With HSE06, we obtain for Ba2Sr2Se3Te in Pmmm (+2% biaxial strain in the (001) plane) a calculated band gap of 2.71 eV.
With LDA, we obtain for UAl3 in Pm-3m (+1.5% uniaxial strain along [001]) (remark: not the ground state) a net moment of 0.52 μB per atom.
Calculations on Kr in Fm-3m (at 8 GPa) with HSE06+D3 yield a volume of 29.0 Å³ per atom.
Calculations on CaNi2GeSi in P4/nmm with r2SCAN yield a density of states within about 0.2 eV of the Fermi level of 0.498 states/eV per atom, a shear modulus (Hill average) of 47.87 GPa, a Young's modulus (Hill average) of 126.0 GPa, an elastic constant C11 of 187.6 GPa, an elastic constant C13 of 93.24 GPa and an elastic constant C33 of 172.8 GPa.
Calculations on S2 V1 in Pa-3 (parallel spin configuration) with PBEsol+U+SOC yield a calculated band gap of 0.99 eV.
With r2SCAN, we obtain for Al1 Ga2 P3 in C222 an energy of formation of -0.59 eV per atom.
With optB88-vdW, we obtain for Br1 F2 I3 Rb2 in Cmcm (ordered, space group Amm2, 50% unlike pairs) a hole mass (harmonic mean over directions) of 1.398 m_e.
Calculations on C3 Ge3 Si4 in R3m with TASK yield a density of states within about 0.2 eV of the Fermi level of 0.170 states/eV per atom.
With r2SCAN, we obtain for Hg2 S1 Se1 Sn1 Te1 in Cmcm a volume of 25.7 Å³ per atom.
Calculations on Cd4 S1 Se3 in Pmm2 (keeping the Hg4SSe3 lattice) with r2SCAN+rVV10 yield a hole mass (harmonic mean over directions) of 0.267 m_e.
Calculations on Mo4 Ti3 in I4/mmm with r2SCAN yield a bulk modulus of 180 GPa.
With PBEsol, we obtain for Cu2HgGeSe2Te2 in Amm2 a volume of 25.4 Å³ per atom.